Computed values

| compound | symmetry | system | method | Se off-site displacement Δr [Å] |
|---|---|---|---|---|
| zinc-blende indium monophosphide | F-43m | P-site Se, q = +1 | r2SCAN | 0.00 |